Simulation summary

[hybrid DFT (HSE06)] (001) CaSn2Bi2 surface (Cmcm, #63), d_slab = 4.6 Å (remark: doubtful: it includes the strain energy of another functional's geometry): surface energy per unit area = 0.34 J/m2